Cu2HgSnS4 (space group I-42m), -1.6% uniaxial strain along [100]; MACE-MPA-0 (machine-learned potential) (remark: without LO-TO splitting); highest Γ-point phonon frequency 317 1/cm
SrMgAgSi2 (space group I-4m2); r²SCAN+D3(BJ)-ATM; volume per atom 21 A^3/atom
ordered In₀.₅Al₀.₅Cl₃ (space group C2); BEEF-vdW; volume per atom 27 A^3/atom
RuPt₇ (space group Fm3̄m); PET-OMAD-S (machine-learned potential); volume per atom 15 A^3/atom
ScCoIr2B2 (space group Cccm), +2% biaxial strain in the (010) plane; DFT (PBEsol) (remark: without LO-TO splitting); highest Γ-point phonon frequency 769 1/cm
ordered Mo₀.₅W₀.₅Si₂ (space group Cmmm); r2SCAN meta-GGA; volume per atom 13 A^3/atom
Rb₂AuH₅ (space group I4mm); DFT (PBEsol) (remark: without LO-TO splitting); highest Γ-point phonon frequency 2035 1/cm
InGa₆As₅Sb₂ (space group Imm2), biaxially strained by +1% in the (001) plane; r2SCAN meta-GGA; lattice parameter a 4.185 angstrom; b-axis lattice constant 4.193 angstrom; c lattice constant 40.67 angstrom; mass density 5.358 g/cm3; nearest-neighbor distance averaged over all atoms 2.530 angstrom; shortest center-to-vertex distance in the As coordination polyhedron 2.491 angstrom
SrRu₂Ga₃ (space group P6/mmm); DFT-LDA; volume per atom 17 A^3/atom
K₂CdSnS₄ (space group I4̄2m); DFT (PBEsol); electron band mass 0.31 m₀
Sc3MoSn2N2 (space group P3m1); MACE-MPA-0 (machine-learned potential); second-order elastic constant C44 67.23 GPa; Voigt-Reuss-Hill Poisson ratio ν_VRH 0.255; polycrystalline P-wave velocity 5.625 km s⁻¹; transverse acoustic velocity v_T in polycrystalline form 3.226 km s⁻¹; Debye temperature from elastic constants 419.1 K
As₄S₃O (space group P1), biaxially strained by -3% in the (001) plane; rVV10 (remark: without LO-TO splitting); highest Γ-point phonon frequency 496 1/cm